Simulation summary

Formula & Symmetry & Case & Functional & Remark & Result \\
\hline
an extra La atom in amorphous Ta4N5 & - & relaxed from the largest voids, mean over sites & RPBE on r2SCAN geometries & not checked against measurements; a learned potential made the glass; the glass settled further at some sites & solution energy (against bulk La) -0.72 eV \\
NTi2 & P4_2/mnm & substitutional Al impurity at the Ti site (Al(Ti)), Δμ_i ≤ 0 and vacancy E_f ≥ 0 as the only bounds on the rich limits, no limits from other compounds & RPBE on r2SCAN geometries & not checked against measurements & solution energy (Ti-rich, Al from bulk Al) 1.83 eV; solution energy (N-rich, Al from bulk Al) 0.06 eV \\
B2Ti & P6/mmm & substitutional Cu impurity at the Ti site (Cu(Ti)), Δμ_i ≤ 0 and vacancy E_f ≥ 0 as the only bounds on the rich limits, no limits from other compounds & RPBE on r2SCAN geometries & not checked against measurements; may not be converged with the cell's size & solution energy (Ti-rich, Cu from bulk Cu) 4.86 eV; solution energy (B-rich, Cu from bulk Cu) 1.76 eV \\
N2TaTi & I4_1/amd & substitutional Co impurity at the N site (Co(N)), atomically ordered alloy & r²SCAN & not checked against measurements & solution energy (against bulk Co and N2) 4.73 eV \\